Calculated properties

compound & symmetry & system & functional & result \\
\hline
rutile SnO₂ (100) surface & - & 7.2 Å slab & PBEsol & mean nearest-neighbour (NN) spacing 2.031 Å; film thickness (nucleus to nucleus) 6.891 Å; separation of the closest pair of atoms 2.012 Å \\
NiAs-type CrSb (112̄0) surface & - & 8.0 Å slab & PBE & mean nearest-neighbour (NN) spacing 2.695 Å; film thickness (nucleus to nucleus) 6.274 Å; separation of the closest pair of atoms 2.680 Å \\
Ca3Ag3P2As & P-62m & (10-10) surface, 12.1 Å film & PBEsol & mean nearest-neighbour (NN) spacing 2.683 Å; film thickness (nucleus to nucleus) 11.02 Å; separation of the closest pair of atoms 2.507 Å \\
GaPSe4 & I-4 & (100) surface, 12.0 Å film & PBE & mean nearest-neighbour (NN) spacing 2.261 Å; film thickness (nucleus to nucleus) 11.69 Å; separation of the closest pair of atoms 2.087 Å \\
zinc-blende GaSb (110) surface & No. 216 & 8.8 Å slab & PBE & mean nearest-neighbour (NN) spacing 2.680 Å; film thickness (nucleus to nucleus) 7.184 Å; separation of the closest pair of atoms 2.667 Å \\
NiCu (112̄0) surface & No. 187 & 8.6 Å slab & PBEsol & mean nearest-neighbour (NN) spacing 2.396 Å; film thickness (nucleus to nucleus) 7.372 Å; separation of the closest pair of atoms 2.340 Å \\
Ru₂Ir (0001) surface & No. 164 & 19.7 Å slab & PBEsol & mean nearest-neighbour (NN) spacing 2.638 Å; film thickness (nucleus to nucleus) 17.43 Å; separation of the closest pair of atoms 2.633 Å \\
ilmenite-type NaBiO₃ (112̄0) surface & - & 5.6 Å slab & r²SCAN & mean nearest-neighbour (NN) spacing 2.083 Å; film thickness (nucleus to nucleus) 5.097 Å; separation of the closest pair of atoms 1.961 Å \\
Nb₂TiC₃ (010) surface & No. 71 & 8.9 Å slab & PBE & mean nearest-neighbour (NN) spacing 2.130 Å; film thickness (nucleus to nucleus) 6.740 Å; separation of the closest pair of atoms 2.042 Å \\
Pd₂BC₂ (110) surface & No. 139 & 6.1 Å slab & PBE & mean nearest-neighbour (NN) spacing 1.704 Å; film thickness (nucleus to nucleus) 4.418 Å; separation of the closest pair of atoms 1.462 Å \\
EuGe2-type BaSi₂ (112̄0) surface & - & 6.1 Å slab & PBE & mean nearest-neighbour (NN) spacing 2.781 Å; film thickness (nucleus to nucleus) 4.835 Å; separation of the closest pair of atoms 2.394 Å \\
2H-WSSe & P63mc & sheet, 3 layers & r2SCAN+D3(BJ) & mean nearest-neighbour (NN) spacing 2.449 Å; z_max − z_min of the atomic positions 15.99 Å; mean interlayer distance 6.383 Å \\
AgCuAl & Imm2 & (100) surface, 9.1 Å film & r²SCAN & mean nearest-neighbour (NN) spacing 2.562 Å; film thickness (nucleus to nucleus) 7.737 Å; separation of the closest pair of atoms 2.444 Å \\
Co₂SbAsS₂ (001) surface & No. 4 & 5.7 Å slab & PBE & mean nearest-neighbour (NN) spacing 2.255 Å; film thickness (nucleus to nucleus) 4.228 Å; separation of the closest pair of atoms 2.164 Å \\
L10 IrV (110) surface & No. 123 & 5.8 Å slab & PBEsol & mean nearest-neighbour (NN) spacing 2.586 Å; film thickness (nucleus to nucleus) 3.722 Å; separation of the closest pair of atoms 2.570 Å \\
LiMoC₂ (112̄0) surface & No. 166 & 6.1 Å slab & r²SCAN & mean nearest-neighbour (NN) spacing 1.975 Å; film thickness (nucleus to nucleus) 4.809 Å; separation of the closest pair of atoms 1.874 Å \\
Pt₂GeSi (100) surface & No. 31 & 3.7 Å slab & PBE & mean nearest-neighbour (NN) spacing 2.455 Å; film thickness (nucleus to nucleus) 2.995 Å; separation of the closest pair of atoms 2.415 Å \\
HfTaSi (010) surface & No. 38 & 7.1 Å slab & PBE & mean nearest-neighbour (NN) spacing 2.673 Å; film thickness (nucleus to nucleus) 7.624 Å; separation of the closest pair of atoms 2.522 Å \\
bcc Ta (110) surface & - & 14.1 Å slab & PBE & mean nearest-neighbour (NN) spacing 2.820 Å; film thickness (nucleus to nucleus) 11.54 Å; separation of the closest pair of atoms 2.795 Å \\
alpha-CdSO₄ (100) surface & No. 31 & 16.4 Å slab & PBE & mean nearest-neighbour (NN) spacing 1.621 Å; film thickness (nucleus to nucleus) 15.49 Å; separation of the closest pair of atoms 1.483 Å \\
La₂Ni₂Ga₃Al (100) surface & No. 65 & 6.4 Å slab & PBE & mean nearest-neighbour (NN) spacing 2.596 Å; film thickness (nucleus to nucleus) 4.333 Å; separation of the closest pair of atoms 2.344 Å \\
In₅P₃As₂ (112̄0) surface & No. 160 & 6.3 Å slab & PBEsol & mean nearest-neighbour (NN) spacing 2.550 Å; film thickness (nucleus to nucleus) 4.849 Å; separation of the closest pair of atoms 2.511 Å \\
AuCuSn2 & P-3m1 & (11-20) surface, 8.5 Å film & PBEsol & mean nearest-neighbour (NN) spacing 2.656 Å; film thickness (nucleus to nucleus) 6.382 Å; separation of the closest pair of atoms 2.625 Å \\
Ti₃Ta₂NbC₆ (100) surface & No. 12 & 4.7 Å slab & PBE & mean nearest-neighbour (NN) spacing 2.147 Å; film thickness (nucleus to nucleus) 3.153 Å; separation of the closest pair of atoms 2.089 Å \\